Calculated properties

compound, space group, case, method, remark, result
GeC (germanium carbide), P3m1, "(0001) plane strained biaxially by -4.5%, remaining dimensions unchanged", PBEsol+D3(BJ), -, "mh* (harmonic average over directions) 0.489 m_e; strain energy 87.86 meV atom⁻¹; average in-plane normal stress (+ tensile, − compressive) -28.91 GPa"
Pb2SiGe3, Cm, uniaxially strained by +1.2% along [001], GGA-PBEsol, -, maximum first-shell bond length around germanium 2.731 Å; average lateral strain -0.393 %
MgZn3O4, Pmm2, "(001) plane strained biaxially by +1.5%, remaining dimensions unchanged", rigid-ion Morse (force field), -, "strain energy 4.685 meV atom⁻¹; average in-plane normal stress (+ tensile, − compressive) 4.103 GPa"
NiAs-type MoN, P63/mmc, +3% uniaxial strain along [1-100], r2SCAN meta-GGA, -, D(E) averaged from about 0.2 eV below to about 0.2 eV above EF 0.467 states/eV per atom; avg. Fermi velocity vF 6.883 10⁵ m/s
MoS2 (molybdenum disulfide), -, "two-dimensional structure, ε_biax = +1% in plane", HSE06 hybrid DFT, -, calculated band-gap energy 2.2 eV
C15 LaIr2, -, -, GGA-PBEsol, -, E_f -0.7 eV per atom
RhCo3, P21/m, -1.5% biaxial strain in the (100) plane, DFT-LDA, -, lattice parameter a 5.959 Å; b lattice parameter 2.490 Å; cell parameter along the c axis 5.811 Å; crystal density 10.79 g/cc; average distance from each atom to its closest neighbor 2.398 Å; shortest bond length from Rh to its first coordination sphere 2.416 Å
In4TeSe2S, P3m1, -, PBE+D3, doubtful: the gap is so narrow that the bands may be inverted, mh* (harmonic average over directions) 0.168 m_e